DFT results

* RhAsS4 [C2/m]: HSE06 + spin-orbit coupling undoped Seebeck coefficient with scattering by density of states (900 K) -326 μV/K
* YMgAl [P-62m, #189]: HSE06 + spin-orbit coupling undoped Seebeck coefficient with scattering by density of states (300 K) 5 μV/K, undoped Seebeck coefficient with scattering by density of states (600 K) 10 μV/K, undoped Seebeck coefficient with scattering by density of states (900 K) 7 μV/K
* SbS₂ [C2/m, #12]: r2SCAN + spin-orbit coupling undoped Seebeck coefficient with scattering by density of states (600 K) 116 μV/K, undoped Seebeck coefficient with scattering by density of states (900 K) -84 μV/K
* YAgSe₂ [P-42₁m, #113]: HSE06 + spin-orbit coupling undoped Seebeck coefficient with scattering by density of states (900 K) -214 μV/K
* γ-InSe [R3m]: HSE06 + spin-orbit coupling undoped Seebeck coefficient with scattering by density of states (600 K) -916 μV/K, undoped Seebeck coefficient with scattering by density of states (900 K) -623 μV/K
* Cu₂BeSnTe₄ [I-4, #82]: HSE06 + spin-orbit coupling undoped Seebeck coefficient with scattering by density of states (300 K) 148 μV/K, undoped Seebeck coefficient with scattering by density of states (600 K) -12 μV/K, undoped Seebeck coefficient with scattering by density of states (900 K) -11 μV/K
* BaAgSb [P63/mmc]: HSE06 + spin-orbit coupling undoped Seebeck coefficient with scattering by density of states (300 K) 546 μV/K, undoped Seebeck coefficient with scattering by density of states (600 K) 278 μV/K, undoped Seebeck coefficient with scattering by density of states (900 K) 188 μV/K
* YNbPt2Sn2 [Pmn21]: HSE06 + spin-orbit coupling undoped Seebeck coefficient with scattering by density of states (600 K) -119 μV/K, undoped Seebeck coefficient with scattering by density of states (900 K) -42 μV/K